Calculations on the gas-phase dissociative ionization e⁻ + ZrCl3(NH2) → ZrCl2(NH2)⁺ + Cl + 2 e⁻ with r2SCAN-D4//ωB97X-D3(BJ) (remark: not checked against measurements) yield a 0 K thermochemical threshold energy of 12.07 eV.